First-principles data

| Compound | Space group | System | Theory | Result |
|---|---|---|---|---|
| gamma-MoC | P-6m2 | +1% biaxial strain in the (10-10) plane | HSE | density of states within about 0.2 eV of the Fermi energy 0.154 states/eV per atom; mean carrier speed at the Fermi energy 6.222 10⁵ m/s; strain energy Es 4.862 meV per atom; avg. in-plane stress (+ = tension) 7.958 GPa |
| L12 NbRh₃ | - | (111)-plane biaxial strain: -1% | MS0 | density of states within about 0.2 eV of the Fermi energy 0.420 states/eV per atom; mean carrier speed at the Fermi energy 5.992 10⁵ m/s; strain energy Es 6.287 meV per atom; avg. in-plane stress (+ = tension) -6.808 GPa |
| TiW₃ | P2/m, no. 10 | - | optB88-vdW | density of states within about 0.2 eV of the Fermi energy 0.930 states/eV per atom; mean carrier speed at the Fermi energy 3.974 10⁵ m/s |
| Zr₃S₄Te₂ | P3m1, no. 156 | - | r²SCAN | density of states within about 0.2 eV of the Fermi energy 0.204 states/eV per atom |
| Hf₂TiCN₂ | I4/mmm, no. 139 | - | LAK | density of states within about 0.2 eV of the Fermi energy 0.258 states/eV per atom |
| ordered K₀.₅Na₀.₅CdBi | P4mm, no. 99 | same cell size and shape as KNaMg₂Bi₂ | HSE | density of states within about 0.2 eV of the Fermi energy 0.039 states/eV per atom |
| lithium monosilicide | P3m1, no. 156 | - | vdW-DF | density of states within about 0.2 eV of the Fermi energy 0.079 states/eV per atom |
| Ru₂CuNi | P4mm, no. 99 | same cell size and shape as Ru₂PtNi | r²SCAN | density of states within about 0.2 eV of the Fermi energy 1.130 states/eV per atom; mean carrier speed at the Fermi energy 3.399 10⁵ m/s; orientationally averaged unscreened plasma frequency 5.795 eV; in-plane Drude plasma frequency 6.290 eV; unscreened plasma frequency along c 4.648 eV; directionally averaged resistivity–mean free path product 6.424 10⁻¹⁶ Ω m² |